Computed values

## dangling bond on a silicon atom with two nitrogen and one oxygen nearest neighbors, in the vicinity of the Si$_2$N$_2$O/Si(001) interface, 3.4 Å into the amorphous Si2N2O from interface 2, total charge 0, reaction: Si• + H2 → Si-H + H
r2SCAN+rVV10 results
remark: one path at one site in one model; the released atom ends up bonded, not free; not checked against measurements
forward activation energy: 0.79 eV

## dissociation of GeCl$_3$I into GeCl$_2$I and Cl in the gas phase
r2SCAN-D4//ωB97X-D3(BJ) results
remark: not checked against measurements
bond dissociation energy (BDE) at 0 K: 3.57 eV

## substitutional Sb at the Ni site 1.7 Å below the Ni/Si-terminated NiSi(111) surface, axes b < a < c, Sb relaxes off the site
r2SCAN+rVV10 on rescaled rev-vdW-DF2 geometries results
remark: the same calculation in rev-vdW-DF2 missed its lab check on pure metals; a host atom moved far off its site; metastable, as the impurity lies over 1 eV lower away from the site
E$_{sub}$ (Sb from SbH$_3$(g) − 3/2 H$_2$(g), Ni to FM bulk Ni): 1.59 eV

## InGaZnO$_4$ with an amorphous structure, In atom (neighbours O at 2.01, 2.03, 2.12 and 2.12 Å; nearest metal In at 3.02 Å; 2.21 Å from the defect) at an O vacancy (charge +1; the missing O was bonded to 2 In and 1 Ga; nearest metals In at 2.1 Å, In at 2.2 Å, Ga at 3.0 Å, In at 3.2 Å and Ga at 3.5 Å)
LAK on r2SCAN geometries results
remark: a learned potential made the glass; it may ionize in a larger cell; this form is never the stable one in HSE06
s-like net spin within the atom's PAW radius: 0.013 electrons
atomic p spin population (PAW sphere): 0.008 electrons
d-projected spin population within the atomic PAW sphere: 0.006 electrons

## wurtzite AlN with Ca on 8.33% of the cation sites and Hf on 8.33% of the cation sites, (0001) film at -3% biaxial strain, one quasi-random Al40Ca4Hf4N48 cell
GGA-PBEsol results
remark: not checked against measurements
clamped static relative permittivity perpendicular to the c axis: 9.01
ε$_{zz}$ (static, z ∥ c) at constant strain: 10.98

## rutile-phase TiO$_2$, (111) film at -3% biaxial strain, space group Cm, the ideal rutile cell's axes a ≤ b
PBEsol on r2SCAN+rVV10 geometries results
remark: this method missed its lab check
high-frequency dielectric constant along a: 7.54
ε^∞_bb: 7.54
c-axis electronic dielectric constant: 8.64

## As$_2$Se$_3$ (C2/m), silicon at the selenium position, on the 4i site with 3 As neighbours at a mean 2.64 Å
HSE results
remark: this method missed its lab check
transition level ε(0/-2) measured from the VBM: 0.50 eV
transition level ε(0/-2) measured down from the CBM: 0.52 eV

## In$_2$O$_3$ with an amorphous structure, In atom (bonded to 5 O at 2.04 to 2.22 Å) (the higher in coupling of 2 such), defect-free, quenched sample 1
r2SCAN with semicore states results
remark: such values missed their lab check, which had only other elements; a learned potential made the glass
¹¹⁵In quadrupole coupling C_Q (eQV_zz/h): 197 MHz

## Al$_3$LuNi$_2$ (P6/mmm), r2SCAN structure
r2SCAN + Boltzmann transport with a constant mean free path results
remark: not checked against measurements
three-axis-averaged transverse orbital Δρ/ρ(0) at Bℓ = 100 T nm (ℓ the mean free path): 5.6 %
three-axis-averaged transverse orbital Δρ/ρ(0) at Bℓ = 1000 T nm (ℓ the mean free path): 100 %
longitudinal orbital MR ratio [ρ(B) − ρ(0)]/ρ(0) at Bℓ = 100 T nm, three-axis mean: 2.5 %
longitudinal orbital MR ratio [ρ(B) − ρ(0)]/ρ(0) at Bℓ = 1000 T nm, three-axis mean: 31 %

## gaseous TaCl3(OtBu), name: (tert-butoxo)trichlorotantalum
ωB97M-V//ωB97X-D3(BJ) results
remark: spin-contaminated
energy change of the anion on relaxation from the neutral geometry: -0.72 eV

## additional F atom in a-TaN, in one cell, at the highest saddle of the easiest endless path, with nearby atoms Ta 2.10, Ta 2.10, Ta 2.20, Ta 2.32 Å away, without zero-point energy
r²SCAN results
remark: not checked against measurements; an unconverged hop may be higher; for H in metallic glasses such barriers are mostly above the measured ones; a learned potential made the glass
activation energy of permeability (per atom, from F$_2$ gas): -0.90 eV
E$_a$ for diffusion: 2.85 eV

## fifth transition state in the aqueous cleavage of the Si-O bond of Si(NH2)2(OH)-OSiH3 (a cluster model of silicon oxynitride) by water (helped by H3PO4), 3 further explicit waters, etchant at 1 mol/L, associative path; at this point: Si-O breaks
B3LYP-D4/C-PCM results
r(Si–O_leaving): 1.671 Å
magnitude of the unstable-mode frequency: 68 cm⁻¹

## amorphous organosilicate dielectric (SiCOH) averaging 0.67 methyl groups per silicon atom (simulated as Si$_{27}$C$_{18}$O$_{45}$H$_{54}$), reaction Si-CH3 + H2O → Si-OH + CH4 of one molecule with one Si-CH3 bond, at one 1.84 Å bond picked as typical, with the attacked Si bonded to 3 O and 1 C, and the leaving C to 3 H and 1 Si at angles of 110°, 111° and 111° to the bond, in the product
r2SCAN+rVV10 results
remark: the glass is a bond-switching model
r(Si_attacked–O_molecule): 1.63 Å

## β-ZrF$_4$(100) with one extra ZrF$_4$ unit, reaction Zr* + 4 F* + TMEDA(g) → ZrF4(TMEDA)(g) (TMEDA = tetramethylethylenediamine) at the added Zr atom (originally bonded to 6 F), 1.54 nm² cell
rev-vdW-DF2//r2SCAN+rVV10 results
remark: not checked against measurements
ΔE$_{rxn}$ per atom removed (overall reaction): -0.42 eV

## perovskite-structured SrGeO$_3$, stress-free, space group Pm-3m, pseudocubic axes a ≤ b ≤ c
r2SCAN+rVV10 results
remark: this method missed its lab check; its symmetry isn't settled; the gap is narrow, which makes responses unsure
a-axis soft-mode contribution normalized to the a-axis ionic dielectric constant: 0.16
soft-mode dielectric strength normalised to the sum over all polar phonons (E ∥ b): 0.16
soft-mode fraction of the ionic dielectric tensor component ε$_{ion}$,cc: 0.17

## fluorinated α-Al2O3(1-102), with 8.2 terminal F and 8.2 bridging F per nm², recoil ejection of F from the surface, kick along the outward normal to the F atom, which has 1 F-Al bond to the surface and lies 0.01 Å below the highest atom, 1.22 nm² cell at 0 K, one trajectory after a recoil of 8.636 eV
r2SCAN molecular dynamics results
peak pull-back force F$_{max}$(F): 4.94 eV/Å
outward z-displacement of F at max. force: 0.53 Å
polar ejection angle θ as the F clears the surface: 16 deg
lateral translational energy of F upon detachment from the surface: 0.06 eV
total kinetic energy of the slab atoms at the moment the F comes clear: 0.32 eV
maximum atomic displacement in the slab as the F atom clears the surface: 0.97 Å

## unsupported (010) nanosheet comprising 6 cationic layers of m-Hf$_{0.5}$Zr$_{0.5}$O$_2$ (P21/c), Hf and Zr in alternate planes, with 2 HF taken up on each face per 27 Å² cell
r2SCAN+rVV10 results
remark: not checked against measurements
mean surface M–(μ_2-OH) distance: 2.11 Å
mean Bader charge of surface μ_2-OH: -0.64 e

## a-Al$_2$O$_3$/bixbyite In$_2$O$_3$(001), O atom (bonded to 2 Al at 1.77 to 1.79 Å and 2 In at 2.23 to 2.46 Å; 4.4 Å from the defect's centre; at the interface) at an O vacancy (charge +2; 1.2 Å into the amorphous Al2O3 from the interface) in a stack
r2SCAN ΔSCF on HSE06 geometries results
remark: atoms' shifts narrowly missed their lab check; one small model of the interface; not converged with the cell's size
O 1s core-level shift relative to the same atom in the defect-free structure: 1.75 eV

## cyclo[C(CCH$_2$)CCHCHCH]/CsCl-type RuSi(110) (Ru/Si termination)
RPBE//rev-vdW-DF2 results
remark: the same calculation in rev-vdW-DF2 missed its lab check
ΔE$_f$ [CH$_4$(g)/H$_2$(g) reference]: 10.16 eV

## gas-phase reaction Hf(CH3O)(MeCp)2(CH3) + SiH3NHSiH3 → Hf(N(SiH3)2)(CH3O)(MeCp)2 + CH4, second reactant: a molecular model of an imide bridge; surface modeled: silicon nitride
ωB97M-V//ωB97X-D3(BJ) results
Eckart tunneling coefficient of the highest-lying transition state at 100 °C: 3.7
Eckart tunneling coefficient of the highest-lying transition state at 200 °C: 2.1
Eckart tunneling coefficient of the highest-lying transition state at 300 °C: 1.6
Eckart tunneling coefficient of the highest-lying transition state at 400 °C: 1.4

## gaseous Rh2(C11H19N2)4 (C11H19N2 has SMILES CC(C)(C)c1cc(C(C)(C)C)[n-]n1), from the crystal with space group C2/c, 2 formula units per primitive cell
rev-vdW-DF2 results
dipole moment: 0.00 D
lowest harmonic wavenumber: 24 cm⁻¹
mean Rh-N bond length: 2.060 Å
mean bridged Rh-Rh distance: 2.314 Å

## tetragonal (P42/nmc) ZrO2 with Y on 6.25% of the cation sites and compensating vacancies on 1.56% of the O sites, clamped to the polar phase's (001) plane at -3% biaxial strain, in its own lowest orientation, one quasi-random Zr30Y2O63 cell
HSE06 on r2SCAN+rVV10 geometries results
remark: not checked against measurements
calculated energy band gap (counting any defect levels): 5.4 eV

## bare Ru(0001), C atom (in CH3AlCl; bonded to 3 H and Al) of reacted AlMeCl2 (split into CH3AlCl (on Ru) and Cl (on Ru)), coverage 0.99 per nm²
r2SCAN ΔSCF on r2SCAN+rVV10 geometries results
remark: its lab check passed, but had no case like this; other products may be lower
C 1s XPS peak position on a Fermi-referenced binding-energy scale calibrated with one measured line: 282.95 eV

## ion-pair production in the gas phase (e + BH$_2$(NH$_3$) → BH(NH$_3$)⁺ + H⁻ + e)
PBE0-D3(BJ)//ωB97X-D3(BJ) results
remark: not checked against measurements
thermochemical threshold at 0 K: 9.73 eV